DFT results

Si vacancy with N in place of C beside it near the interface of nitrided SiO2 on the polar faces of 4H-SiC, 3.2 Å into the 4H-SiC from interface 1, the Si face, (0001), of 4H-SiC against nitrided SiO2 | HSE06 hybrid DFT (remark: one site in one model; a broken-symmetry spin state; this method missed its lab check) | Fermi level above the 4H-SiC VBM at which charge states 0 and -1 have equal formation energy: 1.51 eV